DFT results

Si-doped Ge(001) with +1.5% applied strain in I ambient (Δμ_I = −0.34 eV) was studied in VASP (PBE), where its surface energy σ equals 0.634 J/m2, its average surface stress f equals -0.547 N/m, its distance to the nearest phase boundary equals 0.13 eV and its energy change on segregation equals -0.0989 eV. Within VASP (PBE), Ga-doped Si(001) with +2% applied strain in H ambient (Δμ_H = −0.4 eV) is found to have a surface energy σ of 0.660 J/m2, a clearing chemical potential of -0.958 eV, an average surface stress f of 0.350 N/m, a distance to the nearest phase boundary of 0.25 eV and an energy change on segregation of -0.454 eV. Sn in Ge(001) at +1% strain under H at Δμ = 0 eV was studied in our DFT code (LDA), where its surface energy σ equals 0.353 J/m2, its average surface stress f equals 0.305 N/m, its distance to the nearest phase boundary equals 0.091 eV and its energy change on segregation equals -0.112 eV. Within r2SCAN+rVV10, for its lowest face, BaMnCuP2 in I-4m2 is found to have a surface formation energy per unit area of 0.84 J/m2 and an electron work function of 3.56 eV.